formula  symmetry  method  remark  formation energy [eV/atom]
Ti2Mn2Ru  R-3m  GGA-PBEsol  -  -0.2
cubic Ta2NbRe  Fm-3m, No. 225  HSE  doubtful: it includes the strain energy of another functional's geometry  -0.3
orthorhombic HfV3N2  Amm2, No. 38  SevenNet-l3i5 (machine-learned potential)  -  -1.0
tetragonal BeAgAuGeS4  I-4, No. 82  r²SCAN  -  -0.4
cubic LaGaF6  Fm-3m, No. 225  r²SCAN  -  -3.6
tetragonal RuAl3  P42/mnm, No. 136  optB88-vdW  doubtful: it includes the strain energy of another functional's geometry  -0.5
orthorhombic HfSi2GeO8  Cmm2, No. 35  LDA  doubtful: it includes the strain energy of another functional's geometry  -2.9
trigonal La2Ag2SiZn  P3m1, No. 156  optB88-vdW  doubtful: it includes the strain energy of another functional's geometry  -0.4
cubic Y2PtAg  Fm-3m, No. 225  GGA-PBEsol  -  -0.8
orthorhombic Ga2Al2B3P7  Imm2, No. 44  SevenNet-0 (machine-learned potential)  -  -0.3
Ni3Pd  I4/mmm  RPA@PBEsol  doubtful: it includes the strain energy of another functional's geometry  0.0
monoclinic TiPt2S2Se4  C2/m, No. 12  r2SCAN+SOC  doubtful: it includes the strain energy of another functional's geometry  -0.7
ZrCuGa2  P4/nmm  GGA-PBEsol  -  -0.4
rhombohedral InGa7As8  R3m, No. 160  PET-OMat-S+D3(BJ) (machine-learned potential)  -  -0.3
tetragonal AgGaSnSe4  I-4, No. 82  GGA-PBEsol  -  -0.4
rhombohedral V4W  R-3m, No. 166  HSE  doubtful: it includes the strain energy of another functional's geometry  0.0
monoclinic Ba4AsSe2F  P2/m, No. 10  GGA-PBEsol  -  -2.0
cubic TiCu2Ir  Fm-3m, No. 225  LDA  -  -0.2
cubic YAgZn2  Fm-3m, No. 225  GGA-PBEsol  -  -0.3
tetragonal Ta3VRh4  I4/mmm, No. 139  r²SCAN  -  -0.5
Cs2Se  Fm-3m  r2SCAN+D3(BJ)  -  -1.3
cubic Ta2WMo  Fm-3m, No. 225  SCAN  doubtful: it includes the strain energy of another functional's geometry  -0.2
cubic Rb2AgAsF6  Fm-3m, No. 225  PET-MAD-S 1.6 (machine-learned potential)  -  -2.3
orthorhombic KMg2InSe2S2  Fmm2, No. 42  HSE  -  -1.2
TaAu5  C2/m  LDA  -  0.0
NiSiGe  Pmn21  GGA-PBEsol  -  -0.2
trigonal RbMgSbI6  P312, No. 149  r²SCAN  -  -1.1
cubic ZrAg2In  F-43m, No. 216  GGA-PBEsol  -  -0.1
tetragonal AgIn2Sn  P4mm, No. 99  HSE  -  0.0
MgInAlTe4  I-4  HSE  -  -0.7
tetragonal Ti6In2O  P4/mmm, No. 123  LDA  -  -0.9
rhombohedral In5NP4  R3m, No. 160  HSE  -  -0.1